1. tungsten vanadium nitride WVN₂ [Pmm2]: SevenNet-l3i5 (machine-learned potential) (remark: without LO-TO splitting) highest zone-center phonon 634 cm-1
2. zirconium ruthenium nitride ZrRuN₂ [P-3m1]: PBE volume 11 Å³/atom
3. ZnTe [P6422]: GW (G0W0 from LDA) computed band gap 1.0 eV [experiment: ZnTe (F-43m): band gap 2.3 eV (300 K)]
4. Heusler TiCo2Sn [Fm-3m], +2% uniaxial strain along [110], other dimensions held: PBEsol mean distance to the nearest neighbour 2.597 Å, shortest distance from Sn to its first shell of neighbours 2.605 Å, longest distance from Sn to its first shell of neighbours 2.629 Å